First-principles data

## silanol-terminated SiO2 (α-cristobalite, (101) face) with 4.9 single ≡Si–OH sites per nm², N atom (in C4H13N2O3Si; bonded to 2 C and Si; one of 2 alike) of the adsorbed product of the step O-SiH(NMe2)2* + O3 → O-SiH(NMe2)(NMeCH2-OOOH)* (earlier: SiH(NMe2)3 binds at O-H and loses NMe2 as HNMe2), coverage 0.61 per nm²
r2SCAN ΔSCF on r2SCAN+rVV10 geometries results
remark: its lab check passed, but had no case like this; the product may have lower forms
N 1s binding energy (referenced to the vacuum level of the adsorbate-free surface, calibrated to one measured line): 404.62 eV

## pristine tungsten (110) substrate, N atom (bonded to 2 C and Zr) of intact adsorbed Zr(NMe2)4, coverage 0.88 per nm²
RPBE ΔSCF on r2SCAN+rVV10 geometries results
remark: its lab check passed, but had no case like this; at best metastable, as a reacted form is lower; the hole is probably overscreened in this small cell; a charge-transfer final state, so the main line may lie higher
N 1s BE (vs. E_F, one-point calibration to experiment): 398.11 eV

## amorphous Al2O3 with 7.2 OH per nm², N atom (in C16H41N4Ta; bonded to H, 2 C and Ta) of reacted Ta(NtBu)(NEt2)3 (turned into C16H41N4Ta (with H2 from the slab, on O)), coverage 0.45 per nm²
HSE06 ΔSCF on r2SCAN+rVV10 geometries results
remark: its lab check passed, but had no case like this; one small patch, and a learned potential made the glass; the surface is metastable, as it has a lower form; other products may be lower
N 1s binding energy (referenced to the vacuum level of the adsorbate-free surface, calibrated to one measured line): 405.03 eV

## bare, unpassivated (-111) surface of the monoclinic polymorph of HfO2, N atom (in C2H6N; bonded to 2 C, and to Hf of the surface) of the adsorbed product of the step SiH(NMe2)3 → SiH(NMe2)2* + NMe2*, coverage 0.76 per nm²
HSE06 ΔSCF on r2SCAN+rVV10 geometries results
remark: its lab check passed, but had no case like this; the product may have lower forms
N 1s binding energy (referenced to the vacuum level of the adsorbate-free surface, calibrated to one measured line): 402.21 eV

## amorphous Al2O3 on amorphous In3GaZn2O8, added N atom (bonded to 1 O at 1.54 Å, 1 Al at 1.89 Å, 1 Ga at 2.04 Å and 1 In at 2.25 Å; 0.1 Å into the amorphous In3GaZn2O8 from the interface) at an O vacancy with added N (charge +1; 0.1 Å into the amorphous In3GaZn2O8 from the interface) in a stack
r2SCAN ΔSCF on HSE06 geometries results
remark: atoms' shifts narrowly missed their lab check; one small model of the interface; a final state kept from drawing electrons into an empty level
XPS binding energy of N 1s from the valence-band edge of amorphous In3GaZn2O8, with single-line calibration to experiment: 397.76 eV

## (0001) face of beta-Si3N4 bearing 6.0 NH2 and 6.0 NH species per square nanometre, N atom (in C8H21N3Ta; bonded to 2 C and Ta) of the adsorbed product of the step N-Ta(NtBu)(NEt2)2* + NH3 → N-Ta(NtBu)(NH2)(NEt2)* + HNEt2 (earlier: Ta(NtBu)(NEt2)3 binds at N-H and loses NEt2 as HNEt2), coverage 0.67 per nm²
PBEsol ΔSCF on r2SCAN+rVV10 geometries results
remark: its lab check passed, but had no case like this; the product may have lower forms
N 1s binding energy (referenced to the vacuum level of the adsorbate-free surface, calibrated to one measured line): 402.31 eV
ΔE_B(N 1s) relative to the substrate line: 1.76 eV

## pristine copper (100) substrate, N atom (bonded to O, and to 4 Cu of the surface) of intact adsorbed NO, coverage 0.99 per nm²
PBEsol ΔSCF on r2SCAN+rVV10 geometries results
N 1s BE (vs. E_F, one-point calibration to experiment): 399.50 eV

## clean hexagonal La2O3(0001), N atom (bonded to H and 2 Si, and to La of the surface) of intact adsorbed SiMe3(NHSiMe3), coverage 0.83 per nm²
PBEsol ΔSCF on r2SCAN+rVV10 geometries results
remark: its lab check passed, but had no case like this; a little less sure, as it converged slowly
N 1s binding energy (referenced to the vacuum level of the adsorbate-free surface, calibrated to one measured line): 402.73 eV